{"compound": "cristobalite-like boron orthophosphate", "system": "on the r2SCAN structure", "method": "QSGW", "calculated least direct gap [eV]": 13.03}
{"compound": "boron subphosphide", "space_group": "R-3m", "system": "on the r2SCAN structure", "method": "DFT-HSE06", "calculated least direct gap [eV]": 3.48}